DFT results

cubic KO3Ta, biaxial ε∥ = -2.4%, (001) plane; WC+SOC; calculated energy gap: 2.01 eV [measured: KO3Ta (Pm-3m): band gap 3.6 eV (n-type)]